Computed values

| Formula | Space group | Theory | Energy of formation [eV per atom] |
|---|---|---|---|
| cubic CoTaTi₂ | Fm-3m | r²SCAN+rVV10 | 0.06 |
| orthorhombic Li₅N₄Re | Pmmn | r²SCANh | -0.78 |
| trigonal SnTe₂ | P-3m1 | vdW-DF3-opt2 | -0.13 |
| hexagonal Pt₂SnTb | P6₃/mmc | r2SCAN meta-GGA | -1.09 |